Computed values

MgGeTeO6 (P42nm), (100) surface by r²SCAN+rVV10 → E_vac − E_VBM (semilocal DFT) 8.58 eV, electron affinity χ from a semilocal functional 6.57 eV
OsTi3Si3 (Cmcm, No. 63) by DFT (r2SCAN) → net magnetic moment μ 0.0 Bohr magnetons per atom